DFT results

| formula | space group | functional | remark | heat of formation [eV per atom] |
|---|---|---|---|---|
| Bi2Sb2SeSTe4 | P2/m, No. 10 | DFT-LDA | - | -0.2 |
| La2Hf2O5Se2 | I4/mmm, No. 139 | DFT (PBEsol) | - | -3.1 |
| In3Al3As2Sb4 | P3m1, No. 156 | DFT (PBEsol) | - | -0.1 |
| LaPdP | I41md, No. 109 | r2SCAN+rVV10 | - | -1.4 |
| RbFeO6Cl | P312 | AM05 | - | -0.5 |
| Ni2AlSi2 | P-3m1 | OFR2 | - | -0.4 |
| HfInSeS | R3m, No. 160 | optB88-vdW | doubtful: it includes the strain energy of another functional's geometry | -1.1 |
| Sc2ZrRu3Si3 | Amm2, No. 38 | HSE06 hybrid DFT | - | -1.1 |
| AgInSn | Cm, No. 8 | HSE06 hybrid DFT | doubtful: it includes the strain energy of another functional's geometry | 0.1 |
| TlCdFBr2 | P21/m, No. 11 | vdW-DF-cx | - | -1.5 |
| Ru2NiPtO8 | Immm, No. 71 | DFT (PBEsol) | - | -0.9 |
| Mg2CdHgSe4 | I-4, No. 82 | r2SCAN+rVV10 | - | -1.0 |